Compound & Symmetry & System & Method & Result \\
\hline
MnPd2O6 & P-31m & at 300 K & r2SCAN+rVV10 & median speed of heat-carrying phonons along the lowest-κ direction 1.4 km s⁻¹; median lifetime of phonons carrying heat along the worst-conducting direction 45 ps \\
CaAl2S4 & Fddd & at 300 K & DFT (r2SCAN) & median speed of heat-carrying phonons along the highest-κ direction 2.4 km s⁻¹; median relaxation time of heat-carrying phonons along the highest-κ direction 6.2 ps \\
AlAuSe2 & Ibam & 600 K & r2SCAN+rVV10 & median speed of heat-carrying phonons along the lowest-κ direction 0.90 km s⁻¹; median lifetime of phonons carrying heat along the worst-conducting direction 21 ps \\
AuRhSnS3 & Cmcm & at 300 K & DFT (r2SCAN) & median speed of heat-carrying phonons along the highest-κ direction 2.0 km s⁻¹; median relaxation time of heat-carrying phonons along the highest-κ direction 2.4 ps \\
GeO & Pmn21 & 600 K & r2SCAN+rVV10 & median speed of heat-carrying phonons along the lowest-κ direction 1.3 km s⁻¹; median lifetime of phonons carrying heat along the worst-conducting direction 14 ps \\
As2SeS2 & P21/c & 300 K & r2SCAN+rVV10 & median speed of heat-carrying phonons along the highest-κ direction 1.6 km s⁻¹; median relaxation time of heat-carrying phonons along the highest-κ direction 15 ps \\
Ni3PtO8B2 & C2/m & 600 K & r2SCAN+U & median speed of heat-carrying phonons along the highest-κ direction 2.5 km s⁻¹; median relaxation time of heat-carrying phonons along the highest-κ direction 6.4 ps \\
Sn3Se2S2 & C2/m & 300 K & r2SCAN+rVV10 & median speed of heat-carrying phonons along the highest-κ direction 1.4 km s⁻¹; median relaxation time of heat-carrying phonons along the highest-κ direction 9.3 ps \\